{"compound": "Cd₃PbS₄", "space_group": "Cm, No. 8", "method": "PBEsol+D3(BJ)", "mean electron mass [m_e]": 0.42}
{"compound": "ZnCu₂Pt₂", "space_group": "R-3m, No. 166", "method": "hybrid DFT (HSE06)", "computed band gap [eV]": 0.00}